Calculated properties

1. tetragonal SnTa₈ in I4/mmm: DFT-r2SCAN (remark: elastically unstable) 11 component of the elastic stiffness tensor in Voigt notation 190 GPa, 12 component of the elastic stiffness tensor in Voigt notation 221 GPa, 13 component of the elastic stiffness tensor in Voigt notation 163 GPa, 33 component of the elastic stiffness tensor in Voigt notation 247 GPa, 44 component of the elastic stiffness tensor in Voigt notation 85.0 GPa, 66 component of the elastic stiffness tensor in Voigt notation 72.0 GPa